DFT results

Compound	Symmetry	Case	Method	Remark	DOS within ~0.2 eV of E_F [states/eV per atom]	Spin polarization ratio near the Fermi energy [%]	Largest single-site spin moment (m_max) [Bohr magnetons]
tetragonal Mn₂BaSb₂	I4/mmm	(101) slab, 4.2 Å thick film	LDA	not the ground state	1.008	-46.75	3.115